First-principles data

crystal  space group  method  result
Sc3AlO6  R-3  r2SCAN0  computed band gap Eg 7.46 eV
cubic K3GaF6 (tripotassium hexafluorogallate)  #225  r²SCAN  total magnetic moment per atom 0.00 Bohr magnetons per atom
monoclinic TlHPO3  #14  HSE  computed smallest direct band-gap energy Eg,dir 4.38 eV
trigonal Ga2Al4O9  #165  r²SCAN  bulk modulus B0 249 GPa